ClF$_3$ on a fluorinated bixbyite Y$_2$O$_3$(111) slab with 3.1 F in bridging sites per nm², non-dissociative adsorption, θ = 0.52 nm⁻² by RPBE-D3//r²SCAN+rVV10 (remark: not checked against measurements; at best metastable, as a reacted form is lower in r2SCAN+rVV10) → E$_{ads}$ (negative for stable adsorption) -1.65 eV
bare Ir(111), ordered monolayer of the thiol C12H10S (R-SH → RS* + ½ H2, R = biphenyl-4-yl), 5.24 molecules per nm², 2 per cell by rev-vdW-DF2 (remark: this kind of calculation missed its lab check) → d$_{SAM}$ (top uncoated-surface atom to top adsorbate atom, excl. H) 10.5 angstrom